orthorhombic titanium monoboride (TiB) in Pnma | RPBE | net magnetic moment: 0.00 μB/atom